Simulation summary

Compound; Symmetry; Case; Functional; Remark; Formation energy [eV]
Bi3InTe6; Cmc21, orthorhombic; neutral H interstitial, 40-atom cell, from the pure elements; optPBE-vdW; doubtful: it includes the strain energy of another functional's geometry; 0.6
ZrTiCSe; P63mc; neutral Ti-on-Zr antisite, 32-atom cell, from the pure elements; r²SCAN; -; 0.4
EuLiPSe4; Ama2, orthorhombic; neutral P monovacancy, 28-atom cell, from the pure elements; MACE-MPA-0 (machine-learned potential); -; 1.7
cristobalite-type NOP; I212121, orthorhombic; neutral P monovacancy, 48-atom cell, from the pure elements; MACE-MPA-0 (machine-learned potential); -; 7.7
Y2Co3Ge; P63/mmc; neutral Y vacancy, 36-atom cell, from the pure elements; r2SCAN+rVV10; doubtful: the cells may be in different spin or electronic states, so their differences needn't come from the stated change; -1.3
Sc2SiZn3; Fmmm, orthorhombic; neutral Zn monovacancy (site 1 of 2), 36-atom cell, from the pure elements; PET-OMAD-S (machine-learned potential); -; 1.4
ordered Ge0.5Si0.5C; R3m, rhombohedral; neutral Si monovacancy, 28-atom cell, from the pure elements; MACE-MPA-0+D3(BJ) (machine-learned potential); -; 2.9
ordered Pt2Ge0.5Si0.5; P4/mmm, tetragonal; neutral Pt-on-Ge antisite, 24-atom cell, from the pure elements; BEEF-vdW; -; 2.0
Cs2LiTlCl6; Fm-3m; neutral Cs vacancy, 30-atom cell, from the pure elements; GGA-PBEsol; doubtful; 5.7
C2Ga2MnV3; P3m1, trigonal; neutral H interstitial, 32-atom cell, from the pure elements; vdW-DF-cx; doubtful: it includes the strain energy of another functional's geometry; 0.3
Hf4SSe9Ta; P1, triclinic; neutral Se monovacancy (site 2 of 9), 30-atom cell, from the pure elements; HSE06+D3(BJ); doubtful: it includes the strain energy of another functional's geometry; 3.9
ordered Cd0.5Hg0.5S0.25Te0.75; P3m1, trigonal; neutral Hg monovacancy (next to 3 S and 1 Te), 32-atom cell, from the pure elements; HSE; doubtful: it includes the strain energy of another functional's geometry; 2.1
AlSiY; I41md, tetragonal; neutral Si-on-Al antisite, 30-atom cell, from the pure elements; HSE; doubtful: it includes the strain energy of another functional's geometry; 0.6
CaINSr; P-6m2, hexagonal; neutral I monovacancy (next to 6 Sr), 32-atom cell, from the pure elements; SCAN; doubtful: it includes the strain energy of another functional's geometry; 3.6
AlMg7; I4/mmm, tetragonal; neutral Mg monovacancy (next to 12 Mg), 40-atom cell, Al-rich; OFR2; doubtful: it includes the strain energy of another functional's geometry; 0.8
AgBi3Br2O4; Amm2, orthorhombic; neutral O monovacancy, 30-atom cell, from the pure elements; MACE-MPA-0 (machine-learned potential); -; 2.8